* Ge2PbC3 (P3m1), neutral Cu interstitial (Cu_i), 24-atom supercell, referenced to the pure elements: DFT-LDA (remark: doubtful: it includes the strain energy of another functional's geometry) ΔE_f 3.1 eV
* thortveitite-type indium digermanate (C2/m), (110)-oriented surface, 10.6 Å thick: HSE06@PBE computed minimum direct energy gap 3.338 eV; vs experimental value: bulk In2Ge2O7 (C2/m): band gap 4.43 eV
* Ga3Al2PAs4 (Cm): r2SCAN meta-GGA lattice constant a 6.895 Å, cell length b 3.981 Å, unit-cell parameter c 16.41 Å
* SbOBr3 (C2/m), neutral Br vacancy defect (Vac_Br) (site 3 of 3), 30 atoms/cell: rVV10 average outward relaxation of the first-neighbor shell around the defect -0.496 Å, maximum displacement of a host atom from its unrelaxed position 1.421 Å
* Ag6InSn (P4/mmm), neutral Sn vacancy defect (Vac_Sn), 32-atom supercell, referenced to the pure elements: DFT (PBEsol) ΔE_f 0.9 eV
* HfZrC2 (P4/mmm), (110) surface, 7.0 Å film: PW91 (remark: doubtful: it includes the strain energy of another functional's geometry) surface energy γ 1.7 J/m2
* SnSi2Ge3 (P3m1): WC electronic DOS in a window of about ±0.4 eV centered on the Fermi energy 0.080 states/eV per atom
* K2AgAuO4 (P-1): DFT (PBE) (remark: doubtful: the gap is so narrow that the bands may be crossed or inverted) computed VBM–CBM gap 0.1 eV
* SiC (carborundum) (I4/mmm), neutral Si-on-C antisite defect (Si_C), Si-rich chemical potentials, 32 atoms per supercell, biaxial ε_∥ = +2% in (001): DFT (PBEsol) (remark: doubtful) ΔE_f 5.2 eV
* TaRu (R-3m), (11-20)-oriented surface, 8.7 Å thick: DFT (PBEsol) nearest-neighbor distance averaged over all atoms 2.631 Å, distance between the top and bottom atomic planes of the slab 7.196 Å, shortest interatomic distance 2.537 Å
* alpha-cristobalite SiO2 (P43212), (100) surface, 10.2 Å film: non-SCC DFTB (tight binding) surface energy γ 1.1 J/m2; vs experimental value: SiO2 (amorphous): mean surface energy 0.27 J/m² (surface enthalpy)
* ordered Hf0.25Ti0.75O2 (Immm): r2SCAN meta-GGA E_f -3.5 eV atom⁻¹
* HfZr2NbN4 (P-6m2), B-on-N substitution (B_N) (next to 3 Nb and 3 Zr), substitution level 1/16: DFT (PBEsol) substitution energy 2.2 eV
* CaBe2As2 (P-3m1), neutral Ca self-interstitial (Ca_i), 45-atom supercell, referenced to the pure elements: MACE-MPA-0 (machine-learned potential) ΔE_f 0.9 eV
* GaAlPAs (R3m), neutral As vacancy, 28-atom cell: r2SCAN meta-GGA net spin magnetization integrated over the cell 0.997 μ_B, largest on-site spin moment 0.225 μ_B
* GeO2 (germanium(IV) oxide), thin film exposing the (101) face, roughly 7 angstroms thick: DFT-LDA lattice constant a 4.384 Å, cell length b 5.241 Å, nearest-neighbor distance averaged over all atoms 1.836 Å, vertical height h between the lowest and highest atoms 6.391 Å